Calculated properties

We ran DFT-r2SCAN on Hf₂Zr (space group P6/mmm) (without spin polarization) and found that its density is 11.00 g/cm^3 and its density of states at the Fermi level is 0.85 per eV per atom.
We ran r²SCAN+rVV10 on the (110) surface of PON9 (space group P21/c) and found that its E_surf is 0.15 J/m2.
We ran DFT-r2SCAN on ZrCuSiAs (space group P4/nmm) and found that its magnetic moment is 0.00 μB/atom.
When LaO(O₂) (space group Cmcm) is calculated with DFT-r2SCAN, the shear modulus μ is 38 GPa and the Young's modulus is 101 GPa.